1. SiS (Cmc21): r²SCAN+D3(BJ) (remark: without LO-TO splitting) highest zone-center phonon 600 cm⁻¹